Crystal & System & Theory & Remark & κ$_{L}$ (300 K, defect mass perturbation only) [W m-1 K-1] \\
\hline
beta-carborundum & Gd dopant on a Si site (GdSi), charge -1, defect conc. 1E20 cm-3, w/o free-carrier scattering & HSE06 (partly with r²SCAN force constants) + T-matrix and Boltzmann transport & the same calculation in r2SCAN missed its lab check on dopants that give free carriers; from a small supercell, whose images affect the defect strongly & 192 \\